Formula; Space group; Case; Functional; Remark; Result
D019 WIr3 (10-13); -; -; r2SCAN; -; surface energy 3.16 J/m²
olivine cadmium orthogermanate (100); -; -; G₀W₀@r2SCAN, with the vacuum from r2SCAN; -; "electron affinity by G0W0 at the most stable face 4.19 eV; ionisation energy by G0W0 at the most stable face 7.44 eV"
orthorhombic CoB (cobalt monoboride); Pnma; (210) slab; r2SCAN; on (210), N next to B and Co, H to Co; "barrier to splitting gaseous NH3 in r2SCAN 0.17 eV; barrier to splitting adsorbed NH3 in r2SCAN 1.29 eV; transition-state energy for splitting NH3 in r2SCAN 0.17 eV"
CsCl-type ScIr (211); -; -; r2SCAN; -; surface energy 2.27 J/m²
tetragonal Ta5Se2; I4/mmm; -; r2SCAN+rVV10; -; "exfoliation energy 34.4 meV/Å²; exfoliation energy without the dispersion term 8.06 meV/Å²"
hexagonal perovskite Ba5Nb4O15; -; gap: HSE06, wavelength: 589, thickness: 500; an independent-particle absorption spectrum (r2SCAN, shifted to HSE06's gap); -; "calculated height of the onset of absorption above the band gap 0.41 eV; refractive index at 589 nm 2.19; birefringence at 589 nm 0.107"
orthorhombic LaSc2Si4; Immm; -; r2SCAN; -; formation energy -0.76 eV per atom
orthorhombic ZnInAlO4; Cmcm; -; PBE0; -; volume 11.5 Å³ per atom
monoclinic ordered In0.5Ga0.5AlO3 (100); C2/c; -; band alignment in G0W0 (on r2SCAN's bands); -; "ionisation energy by G0W0 at the most stable face 9.99 eV; electron affinity by G0W0 at the most stable face 5.40 eV"
tetragonal TmTaGe (001); P4/nmm; -; r2SCAN; -; "adsorption energy of H by r2SCAN -0.63 eV; adsorption energy of S by r2SCAN -2.70 eV; adsorption energy of H less that of S by r2SCAN 2.07 eV"
orthorhombic CaRuSn2; Cmcm; -; r2SCAN; -; "shear modulus 38 GPa; Young's modulus 97 GPa"
tetragonal TbPt2Be2; P4/nmm; point defect V_Tb^{×}; r2SCAN; 4f moments left out; change of the net moment by a vacancy 0.00 μB